ordered Al0.625Ga0.375As0.5Sb0.5 (Pm, monoclinic) was studied in SCAN (remark: doubtful: it includes the strain energy of another functional's geometry), where its ΔH_mix relative to Ga2AsSb (R3m) and Al2AsSb (R3m) equals 15.28 meV atom⁻¹.